Crystal  Symmetry  Method  Result
triclinic Ca4GeSi4O14·5H2O  P1  r2SCAN+rVV10  enthalpy of formation -2.3 eV/atom
orthorhombic Rb3SeS2  Pbam  r2SCAN+rVV10  V/N 30 A^3/atom